Simulation summary

1. rhombohedral MoCrO$_3$ (R-3, #148): HSE06 magnetic moment 0.00 μB per atom